Calculated properties

an adatom of Au on free-standing monolayer 1T-ZrSe2; DFT-HSE06 (remark: not checked against measurements); binding energy of the free neutral atom to the sheet (positive if bound) 1.27 eV
α-cristobalite SiO2(101) with 4.9 single silanols per nm², Cl atom (in Cl3HTa; bonded to Ta; Cl-Ta 2.35 Å; one of 2 alike) of the adsorbed product of the step O-TaCl4* + SiH4 → O-TaHCl3* + SiH3Cl (earlier: TaCl5 binds at O-H and loses Cl as HCl), coverage 0.61 per nm²; PBEsol ΔSCF on r²SCAN+rVV10 geometries (remark: its lab check passed, but had no case like this; the product may have lower forms); Cl 2p3/2 core-electron binding energy (CEBE) from the adsorbate-free substrate's vacuum level on a scale anchored to one measured line 204.92 eV
aqueous equilibrium [Ce(H2O)9]⁴⁺ + NH3 ⇌ [Ce(NH3)(H2O)8]⁴⁺ + H2O; r²SCAN-D4/SMD//B3LYP-D4 with no outer waters (remark: the same calculation in ωB97M-V/SMD missed its lab check; the method's mean absolute error on like measurements is 8.8 log units); log K for binding at 25 °C 2.9
amorphous carbon-doped silicon oxide (SiCOH) with a methyl/Si molar ratio of two thirds (represented by Si27C18O45H54), reaction Si-O + CH3OH → Si-OCH3 + H-O of one molecule with one Si-O bond, post-reaction structure for one scissile bond (1.63 Å, chosen for a low TS), attacked Si center bound to 4 O, leaving-group O to 2 Si at 134° to the scissile bond; r²SCAN+rVV10 (remark: the glass is a bond-switching model); atoms-in-molecules (AIM) charge on the Si undergoing attack 3.26 e; leaving O Bader charge -1.50 e; Bader charge on the O atom of the molecule -1.39 e; Bader charge q(H) of the transferred atom 0.67 e
elementary step CHC(O)CHC(C)O* + * → CC(O)CHC(C)O* + H* on Rh(211); r²SCAN+rVV10//rev-vdW-DF2 (remark: the same calculation in rev-vdW-DF2 missed its lab check; the slab's lower magnetic state isn't used); activation energy from the adsorbed reactant 0.52 eV
amorphous TiO2 with 4.1 OH per nm², reaction OH* + BuPO3H2 → O2P(OH)Bu* + H2O (BuPO3H2 = butylphosphonic acid), 1.46 nm² cell; optB88-vdW//r²SCAN+rVV10 (remark: not checked against measurements; one patch of a glass that a learned potential made; other bonds change too; the path is probably at a poor site); reaction energy from the separated reactants to the adsorbed products -1.65 eV; ΔE_rxn (separated reactants → separated products) -1.37 eV; energy of desorption of the volatile product 0.27 eV
gas-phase ion-pair formation e⁻ + PH2Me → PHMe⁺ + H⁻ + e⁻; PBE0-D3(BJ)//ωB97X-D3(BJ) (remark: not checked against measurements); thermochemical threshold at 0 K 11.50 eV
polar orthorhombic (Pca21) ZrO2 with Ti on 6.25% of the cation sites, stress-free, one quasi-random Zr30Ti2O64 cell; r²SCAN+rVV10; ρ 5.953 g/cc; effective phonon frequency of the polar modes 294 cm⁻¹
CsCl-type TiOs, DFT-r2SCAN optimised crystal structure; r²SCAN+SOC + Boltzmann transport with a constant mean free path (remark: the same calculation in r2SCAN missed its lab check); Hall carrier concentration nH at 295 K (from the magnitude of the mean RH) 2.39 ×10²² cm⁻³; μH(295 K) per nm of mean free path 1.09 cm2/V·s
gas-phase dissociative ionization e⁻ + Si(vinyl)F3 → Si(vinyl)F2 + F⁺ + 2 e⁻; r²SCAN-D4//ωB97X-D3(BJ) (remark: not checked against measurements); thermochemical threshold at 0 K 24.36 eV
InAs (space group F-43m) doped with 5.6×10²⁰ cm⁻³ S occupying 3.12% of the As sublattice, host at its undoped r2SCAN+rVV10 lattice constants, with regularly spaced neutral dopants; DFT-r2SCAN (remark: not checked against measurements); SOC-induced change in EF − E_CBM (undoped host, rigid-band approximation, same electron concentration) -0.003 eV
a-InGaZnO (In:Ga:Zn = 1:3:6), O atom (bonded to 2 Ga and 1 Zn; 2.92 Å from the defect) at an O vacancy (charge +2; the missing O was bonded to 1 Ga and 2 Zn; nearest metals Ga at 1.8 Å, Zn at 2.6 Å, Zn at 3.0 Å, Zn at 3.3 Å and Zn at 3.5 Å); LAK on r²SCAN geometries (remark: such values missed their lab check; a learned potential made the glass; includes a lasting rearrangement of the glass); ¹⁷O quadrupolar coupling constant C_Q 4.06 MHz
gaseous ZnEt2(NHMe2); PBE0-D3(BJ); permanent electric dipole moment 3.51 D; energy of the highest occupied molecular orbital -5.93 eV; calculated HOMO–LUMO gap 5.53 eV; vibrational zero-point energy 585.8 kJ mol⁻¹; S⦵(298 K) 487 J/(mol K); calculated harmonic wavenumber of the strongest IR absorption band 3006 cm⁻¹
reaction WF(g) → W(g) + F(g); B2GP-PLYP-D3(BJ)//ωB97X-D3(BJ) (remark: not checked against measurements; a ground state's spin is unsure); bond cleavage energy at 0 K 5.47 eV
Al2O3 on arsenic-terminated (001) In0.5Ga0.5As, In atom (bonded to 3 As at 2.55 to 2.56 Å; 4.2 Å from the defect's centre; 5.7 Å into the In0.5Ga0.5As from the interface) at O on As's site with added H (charge +2; 3.0 Å into the In0.5Ga0.5As from the interface) in a stack; DFT-HSE06 (remark: one small model of the interface; the alloy is an ordered stand-in); In IAO charge (ground state) 0.39 e
amorphous In-Ga-O (In:Ga = 3:1) containing one interstitial N2 molecule, site: beside a void, form at q = 0: N2 molecule, metal bonds: In at 2.40 Å on the first N, none on the second N, EC − EF = 0 eV, reference: N2(g); HISS (remark: a learned potential made the glass; not checked against measurements; without dispersion; one site in one model; includes a lasting rearrangement of the glass); energy required to form the defect in charge state 0 1.80 eV
clean Si(100)-p(2×2) buckled-dimer surface after addition of 5.1 HCl per nm², recoil ejection of Cl from the surface, 1.18 nm² slab at 0 K, outermost Cl with 1 bond to substrate Si, launched at 5.14 eV along the outward normal, single run; r²SCAN molecular dynamics; Cl kinetic energy perpendicular to the surface at 10.11 fs 4.15 eV; Cl kinetic energy perpendicular to the surface at 22.4 fs 2.76 eV; Cl kinetic energy perpendicular to the surface at 35.6 fs 1.77 eV; Cl kinetic energy perpendicular to the surface at 55.4 fs 0.98 eV; Cl kinetic energy perpendicular to the surface at 79.6 fs 0.61 eV
bare (-111)-oriented monoclinic HfO2 surface, ordered monolayer of the carboxylic acid C12H24O2 (R-COOH → RCOO* + H*, R = undecyl, H* on a surface anion), packing density 4.58 molecules/nm², 2 per supercell; BEEF-vdW on rev-vdW-DF2 geometries (remark: this kind of calculation missed its lab check; such changes were mostly too negative); Φ_coated − Φ_uncoated (step in E_vac at zero band bending) -1.30 eV
pseudomorphic Ge on Si(001), Ge atom (bonded to 2 Si at 2.38 Å and 2 Ge at 2.42 Å; 0.7 Å into the Ge from the interface) in a stack; r²SCAN ΔSCF on HSE06 geometries (remark: atoms' shifts narrowly missed their lab check; one small model of the interface); Ge 2p core-electron binding energy shift (ΔCEBE), with the average inside the germanium set to zero 0.01 eV
Ni substituting for Ru at the Σ5 (310)[001] symmetric tilt grain boundary in CsCl-type RuAl, 1.18 solute atoms per nm²; DFT-PBEsol (remark: not checked against measurements; the solute's site lies off the boundary plane); segregation energy at the most favourable site relative to the corresponding bulk RuAl site, negative if bound 0.15 eV
TaSi2 [P6_222, #180], 0.2 atomic percent excess silicon; PBEsol + dilute-defect thermodynamics (remark: the same calculation in r2SCAN missed its lab check on diffusion in compounds); in-plane (⟂ c) effective diffusion activation energy at 300 °C, Si vacancy mechanism, including formation and migration terms 3.63 eV; Ea = E_f + Em for diffusion in the ab plane mediated by Ta antisite-vacancy pairs at 300 °C, effective value 10.27 eV; effective activation energy for Si interstitial-mediated diffusion in the basal plane at 300 °C (formation + migration) 3.67 eV
N on O's site in amorphous InGaZnO4 of low density (4.75 g/cm³), at an O site originally bonded to Ga at 1.83 Å, Ga at 1.85 Å, Zn at 1.90 Å, Fermi level at the conduction band minimum, against ½N2 and ½O2; DD-PBE0 (remark: a learned potential made the glass; not checked against measurements, and a related check on crystals missed; one site in one model); energy required to form the defect in charge state -1 3.89 eV
lone Sn adatom on the bare (001) facet of tetragonal W2N (isotypic with β-Mo2N), non-reacted adsorption configuration; DFT-PBEsol (remark: the same calculation in r2SCAN+rVV10 missed its lab check; the program warned about an electronic state; the surface is metastable, as it has a lower form); adsorption energy relative to the isolated gas-phase atom (positive = exothermic) 4.97 eV
Ni(CH2CHCH2)Cp adsorbed on Al/Ni-terminated NiAl(110); optB88-vdW//rev-vdW-DF2 (remark: the same calculation in rev-vdW-DF2 missed its lab check); formation energy (against Ni(CH2CHCH2)Cp(g)) -0.69 eV; formation energy referenced to solid Ni and gas-phase CH4 and H2 9.11 eV
wurtzite AlN, H in an interstitial position, spin state with total moment 0 μB for defect charge +1 and 1 μB for defect charge 0, metastable form of the defect at charge +1; HSE06 + one-dimensional multiphonon theory (remark: one charge is never the lowest (negative U); the carrier changes its orbital on the way; one vibration describes it poorly; from an extrapolated curve; other routes probably dominate; such values missed their lab check badly, and real capture can be far faster); electron-capture cross section of the +1 charge state at room temperature, direct multiphonon process 6.8e-15 cm²; electron-capture cross section of the +1 charge state at 150 K, direct multiphonon process 1.3e-14 cm²; electron-capture cross section of the +1 charge state at 450 K, direct multiphonon process 5e-15 cm²; nonradiative electron capture coefficient at room temperature, direct multiphonon emission, for a center initially in charge state +1 1.4e-07 cm³/s; Eσ for electron capture near 300 K, initial charge state q = +1 -0.02 eV
dissociation of SiHCl* into SiH* and Cl* on Si-terminated hexagonal MoSi2(10-11); RPBE//rev-vdW-DF2 (remark: the saddle has no imaginary mode on a rigid slab; the surface itself rearranges); activation energy from the adsorbed reactant 0.44 eV
an O vacancy with added 2 F near the interface of amorphous SiO2 on amorphous InGaZnO4 (model 2), 2.3 Å into the amorphous InGaZnO4 from interface 1; DFT-HSE06 (remark: one site in one model; the defect moves or rebonds away from this site; an unsure charge correction; a lower structure may be missing; not checked against measurements); passivation reaction energy at the midgap Fermi level of amorphous InGaZnO4, chemical potential set by F2 molecules (negative if exothermic) -4.10 eV; E_pass for passivation with 2 HF molecules and H2 evolution, negative if exothermic, EF = midgap of amorphous InGaZnO4 1.71 eV
a 4-atom Bi cluster on monolayer h-BN, lowest form found, unreacted with the surface; DFT-PBEsol (remark: the same calculation in r2SCAN+rVV10 missed its lab check); binding energy per atom relative to isolated adatoms (positive = bound) 2.39 eV; energy required to detach a single atom from the cluster onto the bare surface as an isolated adatom 4.00 eV; Eb = (E_slab + n E_atom − E_cluster/slab)/n 2.43 eV; energy to split into supported clusters of 2 and 2 atoms 3.39 eV
surface-bound HN(CH3)2 on aluminum-terminated Al3Ti(110); optB88-vdW//rev-vdW-DF2 (remark: the same calculation in rev-vdW-DF2 missed its lab check); surface binding energy of the adsorbate, Eb (negative if bound) -1.17 eV; formation energy E_f with respect to gaseous CH4, NH3 and H2 0.71 eV
pristine Co(0001), C atom (in C2H5; bonded to 2 H and C, and to 3 Co of the surface) of reacted AlEt3 (split into C4H10Al (on Co) and C2H5 (on Co)), adsorption density 1.19 nm⁻²; PBEsol ΔSCF on r²SCAN+rVV10 geometries (remark: its lab check passed, but had no case like this; other products may be lower); BE(C 1s) relative to the Fermi edge with single-line experimental calibration 284.30 eV
aq. reaction producing HCl + SiH3(OH) from H2O + SiH3Cl, 1 M undissociated species in pure water, implicit solvent only; LC-ωPBE-D3(BJ)/SMD//B3LYP-D4 (remark: checked against only a few measurements); free energy of reaction ΔGr (T = 25 °C) 7.2 kJ mol⁻¹
Cl on O's site in amorphous In-Ga-Zn oxide (In:Ga:Zn = 4:2:3), at an O site originally bonded to In at 2.05 Å, In at 2.10 Å, In at 2.11 Å; DFT-r2SCAN (remark: a learned potential made the glass; not checked against measurements; one site in one model); reaction energy for filling the oxygen vacancy with ½Cl2 (charge state 0 → +1, Fermi level at the CBM, negative if favorable) -1.85 eV; reaction energy for filling the oxygen vacancy with ½Cl2 (charge state +2 → +1, Fermi level at the CBM, negative if favorable) -1.80 eV